Calculated properties

| crystal | space group | system | theory | remark | result |
|---|---|---|---|---|---|
| gaseous Zr(GeH3)Cl3 | - | name: trichloro(germyl)zirconium | binary-encounter-Bethe (BEB) theory on G0W0 levels//ωB97X-D3(BJ) | not checked against measurements | electron-impact ionization rate coefficient (Maxwellian electrons, kT = 2 eV) 4.6e-16 m³/s; electron-impact ionization rate coefficient (Maxwellian electrons, kT = 3 eV) 4.2e-15 m³/s; electron-impact ionization rate coefficient (Maxwellian electrons, kT = 5 eV) 2.8e-14 m³/s; electron-impact ionization rate coefficient (Maxwellian electrons, kT = 10 eV) 1.5e-13 m³/s |
| extra molybdenum atom in a bond-switched, ordinary-density glassy SiO2 model | - | mean over cells' lowest sites | r2SCAN meta-GGA | not checked against measurements; the glass is a bond-switching model; inside a band | transition level above valence band (+3/+2) -0.08 eV |
| gaseous Te(OH)(OEt) | - | name: ethoxo(hydroxo)tellurium | binary-encounter-Bethe (BEB) theory on G0W0 levels//ωB97X-D3(BJ) | this method missed its lab check | peak total electron-impact ionization cross section 14.7 Å² |
| amorphous Ga-Zn oxide (Ga:Zn = 2:1) | - | O atom (bonded to 3 Ga and 1 Zn; to 3 Ga without the defect; 2.80 Å from the defect) at an O vacancy (charge +2; the missing O was bonded to 2 Ga and 1 Zn; nearest metals Ga at 1.9 Å, Ga at 2.0 Å, Zn at 2.0 Å, Zn at 3.2 Å and Ga at 3.3 Å) | LAK on r²SCAN geometries | such values missed their lab check; a learned potential made the glass; includes a lasting rearrangement of the glass; the sign means little, as η is near 1 | quadrupole coupling C_Q of ¹⁷O 2.54 MHz |
| amorphous indium-gallium oxide (1:2 In:Ga) | - | O atom (neighbours Ga at 1.90 Å (which has 5 O), In at 2.12 Å (5 O), In at 2.14 Å (5 O); 2.47 Å from the defect) at interstitial H (charge -1; as H on metal; nearest metals Ga at 1.6 Å, In at 2.1 Å, Ga at 2.8 Å, Ga at 2.8 Å and Ga at 2.8 Å) | HSE06 on r²SCAN geometries | such values missed their lab check; a learned potential made the glass; usually not the lowest form at this charge | quadrupole coupling C_Q of ¹⁷O 3.32 MHz; field-gradient asymmetry η 0.15 |
| hexagonal lanthanum oxide | P-3m1, trigonal | Li(La), with the pure elements as reservoirs | HSE06 hybrid DFT | a hybrid suits this metal reservoir poorly; not checked against measurements | formation energy with Fermi level in mid gap 5.07 eV; most stable charge with Fermi level in mid gap -2 e; formation energy with Fermi level at valence band top (charge 0) 7.33 eV; formation energy with Fermi level at valence band top (charge -2) 10.30 eV |
| Ge–O bond cleavage in Ge(OH)2F-OSiH3 (a cluster model of SiGe oxide) by H3PO4 in aqueous solution | - | 3 further explicit waters, etchant at 1 mol/L, associative path | LC-ωPBE-D3(BJ)/SMD//B3LYP-D4 | this method missed its lab check | Gibbs energy barrier at 25 °C (largest rise from the reactants or any minimum reached first) 55.9 kJ/mol; log10 of the Eyring rate per bond in s⁻¹ (25 °C, 1 mol/L of etchant) 3.0 |
| gallium phosphide | - | W(Ga), charge +1, spin 1, about Td symmetry, nucleus: Ga with 4 P at 2.35 to 2.40 Å, 3.89 Å from the atom with the most spin, mean of 12 alike | HSE06 hybrid DFT | the isotropic part lacks core polarization | isotropic ⁶⁹Ga hyperfine coupling a 56.7 MHz; axial ⁶⁹Ga hyperfine coupling b (A∥ = a + 2b) 3.75 MHz |
| carbon on the oxygen site with added hydrogen near the interface of a-Al2O3 on a-InGaZn4O7 | - | 1.9 Å into the amorphous InGaZn4O7 from interface 1 | HSE06 hybrid DFT | one site in one model; includes a wider rearrangement of the stack; not checked against measurements | binding energy (positive if bound) relative to interstitial H 6.9 Å into the amorphous InGaZn4O7 (Fermi level at the CBM of amorphous InGaZn4O7) -0.37 eV |
| silicon | - | (Cr(i) + Ga(Si)) complex, charge +1, spin 2, about Cs symmetry, nucleus: Si with 4 Si at 2.33 to 2.36 Å, 4.85 Å from the atom with the most spin, mean of 2 alike | PBEsol on HSE06 geometries | the isotropic part lacks core polarization | isotropic ²⁹Si hyperfine coupling a -6.22 MHz; axial ²⁹Si hyperfine coupling b (A∥ = a + 2b) -0.67 MHz |
| amorphous InGaZnO_x (In/Ga/Zn molar ratio 5/1/6) | - | O atom (neighbours In at 2.12 Å (which has 5 O), In at 2.15 Å (6 O), In at 2.21 Å (3 O); 3.06 Å from the defect) at an O vacancy with one H 2.1 Å away (charge -1; as H on metal; the missing O was bonded to 2 In and 2 Zn; the metals nearest to the vacant site are In at 1.4 Å, Zn at 2.2 Å, Zn at 2.6 Å, Zn at 2.7 Å and In at 2.7 Å) | r2SCAN meta-GGA | such values missed their lab check; a learned potential made the glass; the structure isn't a minimum in HSE06; it may ionize in a larger cell; metals trap two of the electrons, and in HSE06 such forms are almost never as stable as charge +1 | quadrupole coupling C_Q of ¹⁷O 4.43 MHz; field-gradient asymmetry η 0.44 |
| 4-layer GaSe slab in the AbbA/BccB/CbbC/BccB stacking order | - | sites lettered from the bottom, anions in capitals | HSE06 on r²SCAN+rVV10 geometries | not checked against measurements | mean electrostatic potential at layer 2's atoms minus layer 1's (from the bottom) -7.9 mV; mean electrostatic potential at layer 3's atoms minus layer 2's (from the bottom) 1.1 mV; mean electrostatic potential at layer 4's atoms minus layer 3's (from the bottom) -8.5 mV |
| hydroxylated m-ZrO2(-111) with 4.5 bridging OH groups per nm² | - | reaction O-Zr(C5H5)(NMe2)2* + O3 → O-Zr(C5H5)(NMe2)(NMeCH2-OOOH)* (oxidant's insertion; following O-H* + ZrCp(NMe2)3 → O-Zr(C5H5)(NMe2)2* + HNMe2; the grafted Zr is bonded to two O of the surface), 1.33 nm² cell | r²SCAN+rVV10 | other bonds change too | zero-point correction to the transition-state energy (relative to the separated reactants) -0.10 eV; zero-point correction to the reaction energy (from the separated reactants to the product) 0.12 eV |
| amorphous Ga2O3 | - | O atom (bonded to 4 Ga; 3.63 Å from the defect) at an O vacancy (charge 0; the missing O was bonded to 3 Ga; nearest metals Ga at 1.7 Å, Ga at 1.7 Å, Ga at 2.1 Å, Ga at 3.1 Å and Ga at 3.2 Å) | LAK on r²SCAN geometries | such values missed their lab check; a learned potential made the glass; the sign means little, as η is near 1 | quadrupole coupling C_Q of ¹⁷O -2.20 MHz |
| TiN(111):O (full layer at next-N sites) with H on 1 in 3 O | - | band of the symmetric Mo-O stretch of O bonded to Mo (one mode per cell) at the reacting site after the step O-H* + MoO2Cl2 → O-MoO2Cl* + HCl, 0.9 nm² cell | rev-vdW-DF2 | an idealized termination; the product may have lower forms | mean length of the stretching bonds 1.715 Å |
| gas-phase addition pathway from OsO4 + HI to OsO3(OH)I | - | - | transition-state theory with Eckart tunneling on r²SCAN-D4//ωB97X-D3(BJ) | not checked against measurements; may be far slower at low pressure | log10 of the rate constant in cm³ molecule⁻¹ s⁻¹ (100 °C, high-pressure limit) -21.1; log10 of the rate constant in cm³ molecule⁻¹ s⁻¹ (200 °C, high-pressure limit) -19.3; log10 of the rate constant in cm³ molecule⁻¹ s⁻¹ (300 °C, high-pressure limit) -18.1; log10 of the rate constant in cm³ molecule⁻¹ s⁻¹ (400 °C, high-pressure limit) -17.2 |
| gas-phase ligand exchange NbH3Cp2 + AlCl3 → NbH2Cp2Cl + AlHCl2 | - | - | ωB97M-V//ωB97X-D3(BJ) | not checked against measurements | reaction enthalpy at 298 K 66.3 kJ/mol; Gibbs energy of reaction at 100 °C and 1 bar 62.3 kJ/mol; Gibbs energy of reaction at 200 °C and 1 bar 61.3 kJ/mol; Gibbs energy of reaction at 300 °C and 1 bar 60.3 kJ/mol; Gibbs energy of reaction at 400 °C and 1 bar 59.2 kJ/mol |
| gaseous AlF(OH) | - | name: fluoro(hydroxo)aluminium | binary-encounter-Bethe (BEB) theory on G0W0 levels//ωB97X-D3(BJ) | this method missed its lab check | peak total electron-impact ionization cross section 5.93 Å² |
| aluminum nitride | - | (Ti(Al) + S(N)) complex, charge 0, spin 1, about C3v symmetry, nucleus: S with 3 Al at 2.20 Å and 1 Ti at 2.35 Å, part of the defect, 2.35 Å from the atom with the most spin | HSE06 hybrid DFT | the isotropic part lacks core polarization | isotropic ³³S hyperfine coupling a -9.77 MHz; axial ³³S hyperfine coupling b (A∥ = a + 2b) -0.31 MHz |
| corundum (alumina) | - | S(O), charge +4, S relaxed off the site, like an interstitial beside a vacancy, no free-carrier scattering, 1e20 defects/cm³, averaged over directions | PBEsol (partly with r²SCAN force constants) + T-matrix and Boltzmann transport | the same calculation in r2SCAN missed its lab check on dopants that give free carriers; the defect's scattering is probably a little low | lattice thermal conductivity at 300 K (free paths limited by boundaries to 20 nm) 8.85 W/(m K); lattice thermal conductivity at 300 K (free paths limited by boundaries to 100 nm) 12.9 W/(m K); lattice thermal conductivity at 300 K (free paths limited by boundaries to 1000 nm) 18.4 W/(m K) |
| 4H-silicon carbide | - | (O(C) + Mg(Si)) complex, 4H polytype, charge -1, spin 1/2, on the hexagonal site of C and the quasi-cubic site of Si, about Cs symmetry, nucleus: Si with 4 C at 1.89 to 1.90 Å, 2.7 Å from the atom with the most spin | HSE06 hybrid DFT | the isotropic part lacks core polarization | principal ²⁹Si hyperfine value (smallest in size) -35.6 MHz; principal ²⁹Si hyperfine value (middle in size) -36.4 MHz; principal ²⁹Si hyperfine value (largest in size) -40.8 MHz |
| Cd single atom on defective free-standing 1H-WSe2 monolayer with a seven-atom vacancy (1 W + its 6 Se neighbours) | - | where it lands, in a periodic sheet of 74 atoms | HSE06+rVV10 on r²SCAN+rVV10 geometries | - | highest filled level relative to the vacuum (on the atom's side) -5.50 eV; lowest empty level relative to the vacuum (on the atom's side) -5.07 eV |
| bare, unpassivated NiSi(010) (space group No. 62, Pnma setting, b shortest) | - | F atom (bonded to S, and to Ni of the surface) of intact adsorbed SF4, coverage 0.89 per nm² | r²SCAN+rVV10 | the thin slab distorts; the surface is metastable, as it has a lower form; at best metastable, as a reacted form is lower | bond length F-S 1.87 Å; bond length F-Ni (to the surface) 2.05 Å; height above the adsorbate-free surface's top heavy atom 1.7 Å |
| Sn in place of one Ti atom 0.4 Å below the Si/Ti-terminated TiSi(210) surface | - | axes b < c < a, Sn relaxes off the site | BEEF-vdW on rescaled rev-vdW-DF2 geometries | the same calculation in rev-vdW-DF2 missed its lab check on pure metals | substitution energy (Sn taken from solid α-Sn, Ti returned to solid Ti) 1.82 eV; segregation energy (from the like site 5.1 Å deep, negative if this site is favored) -2.83 eV |